{"compound": "Zr2I5Cl", "space_group": "Amm2, orthorhombic", "system": "Te(I) center (site 2 of 3), 5% Te substitution", "method": "v2-sregTM", "remark": "doubtful", "total spin moment per cell [μ_B]": 0.086, "highest spin moment of any atom [μ_B]": 0.001}
{"compound": "Cs2KI3 (11-20)", "space_group": "P-3m1, trigonal", "system": "film thickness 7.9 Å", "method": "HSE06", "calculated E_g^dir [eV]": 4.174}
{"compound": "MgZn7SSe7", "space_group": "Cm, monoclinic", "system": "Cu(Zn) center (site 5 of 5), 7.14% Cu substitution", "method": "r2SCAN+rVV10", "remark": "doubtful: the moment doesn't fit the electron count, so bands are partly filled on this k-mesh", "total spin moment per cell [μ_B]": 0.820, "highest spin moment of any atom [μ_B]": 0.295}
{"compound": "CsKCdSn", "space_group": "Amm2, orthorhombic", "system": "neutral Cs(i) center, 32-atom supercell", "method": "LDA", "calculated max. energy gap near E_F [eV]": 0.227, "calculated E_gap (HOMO-LUMO) [eV]": 0.000}
{"compound": "Y3CuO (100)", "space_group": "Cmcm, orthorhombic", "system": "film thickness 7.1 Å", "method": "r²SCAN", "E_vac − E_F [eV]": 2.8}
{"compound": "Cd3ZnTe4", "space_group": "Pm, monoclinic", "system": "neutral Cd(Zn) center, 32-atom supercell", "method": "HSE06", "calculated max. energy gap near E_F [eV]": 1.640, "calculated E_gap (HOMO-LUMO) [eV]": 1.640}
{"compound": "Pt3Ni4Al7", "space_group": "P4/mmm, tetragonal", "method": "r2SCAN+rVV10", "electronic DOS in a window of about ±0.4 eV centered on the Fermi energy [states/eV per atom]": 0.396}
{"compound": "MoRhCo2", "space_group": "P3m1", "system": "(11-20) surface, 8.0 Å film", "method": "LDA", "magnetic moment per atom [Bohr magnetons per atom]": 0.8}
{"compound": "Pu2Pt2In", "space_group": "P4/mbm", "method": "r2SCAN+SOC", "remark": "not the ground state", "calculated electronic band gap [eV]": 0.0}
{"compound": "PtAg", "system": "(110)-oriented film, ~8 Å thick ({100} of the parent cubic lattice), outermost Ag replaced by Au", "method": "GGA-PBEsol", "average nearest-neighbor distance ⟨d_NN⟩ [Å]": 2.755, "thickness d from the bottommost to the topmost atom [Å]": 6.043, "nearest-neighbor distance between a substituted site and the rest of the film [Å]": 2.808}
{"compound": "Sc4GaGeC2", "space_group": "P-6m2, hexagonal", "method": "MACE-MPA-0 (machine-learned potential)", "lowest optical phonon frequency at Γ (imaginary shown as negative) [cm⁻¹]": 66.06}
{"compound": "VNi3", "space_group": "P63/mmc, hexagonal", "method": "LDA", "electronic DOS in a window of about ±0.2 eV centered on the Fermi energy [states/eV per atom]": 0.887}
{"compound": "CuTiGe", "space_group": "Pnma", "system": "(010) surface, 9.5 Å film", "method": "r²SCAN", "electronic DOS in a window of about ±0.2 eV centered on the Fermi energy [states/eV per atom]": 0.659}
{"compound": "Nb3MoRu2", "space_group": "Cmmm", "method": "PET-OMat-S (machine-learned potential)", "formation enthalpy [eV atom⁻¹]": -0.2}
{"compound": "SrAgIn", "space_group": "P31m, trigonal", "system": "Au(Ag) center (next to 3 In and 6 Sr), 1 of 9 replaced", "method": "SevenNet-l3i5 (machine-learned potential)", "substitution energy E_sub [eV]": -0.9}
{"compound": "MnAu5In", "space_group": "P4/mmm, tetragonal", "system": "neutral V(Mn) center, 28-atom supercell", "method": "SOGGA", "electronic DOS in a window of about ±0.4 eV centered on the Fermi energy [states/eV per atom]": 0.430, "spin polarisation of the electronic states near the Fermi level [%]": -18.28, "total spin moment per cell [μ_B]": 13.67, "highest spin moment of any atom [μ_B]": 4.114}